When the hafnium iridium gold silicide Hf4IrAuSi4 (P4/m) is calculated with HSE06 hybrid DFT, the DOS near EF (about ±0.4 eV) is 0.307 states/eV per atom.
When intermetallic Sc12ZrIn3 (P4/mmm) is calculated with mBEEF, the DOS near EF (about ±0.4 eV) is 1.320 states/eV per atom.
When a neutral tantalum vacancy in sodium barium tantalum oxide NaBaTa2O6 (Cmmm) (30 atoms per supercell) is calculated with vdW-DF3-opt1, the DOS near EF (about ±0.4 eV) is 0.602 states/eV per atom.
When hafnium at the zirconium position (site 2 of 2) in zirconium tantalum tungsten carbide Zr2Ta2WC5 (Cm) (1-in-6 replacement) is calculated with HSEsol, the DOS near EF (about ±0.4 eV) is 0.227 states/eV per atom.
When a neutral Pd-on-Au antisite in Mg4Pd3Au (R-3m) (32-atom cell) is calculated with HISS, the DOS near EF (about ±0.4 eV) is 0.283 states/eV per atom.
When a neutral Si-on-C antisite (site 4 of 6) in Ge5Si3C6 (P1) (28-atom cell) is calculated with HSE06 hybrid DFT, the DOS near EF (about ±0.4 eV) is 0.070 states/eV per atom.
We ran DFT-LDA on rhenium at the nickel position in zirconium nickel silicide ZrNi2Si2 (I4/mmm) (1-in-10 replacement) and found that its DOS near EF (about ±0.4 eV) is 0.551 states/eV per atom.
When iron at the nickel position (site 2 of 2) in intermetallic TiNi6Zn (P4/mmm) (1-in-24 replacement) is calculated with r2SCAN meta-GGA, the DOS near EF (about ±0.4 eV) is 0.595 states/eV per atom, the spin polarisation in the vicinity of the Fermi level is -51.07 %, the net spin magnetic moment per cell is 7.591 μB and the maximum spin magnetic moment on a single atom is 3.037 μB.
We ran GGA-PBEsol on Li2BaCd2SiGe (C2/m) and found that its DOS near EF (about ±0.4 eV) is 0.264 states/eV per atom and its excess enthalpy over a mechanical mixture of R-3m Li2BaCd2Ge2 and R-3m Li2BaCd2Si2 is 0.441 meV per atom.
When the titanium molybdenum carbide TiMoC2 (R-3m) is calculated with rMS-RPBEl, the DOS near EF (about ±0.4 eV) is 0.336 states/eV per atom.
When intermetallic TiNb5Co4Ni2 (Imm2) is calculated with r2SCAN meta-GGA, the DOS near EF (about ±0.4 eV) is 0.943 states/eV per atom.
We ran HSE06 hybrid DFT on YCoRhB2C (I-4m2) (remark: doubtful: the average over energy may be far from the value at the Fermi level itself, and can even change the other way) and found that its DOS near EF (about ±0.4 eV) is 0.297 states/eV per atom.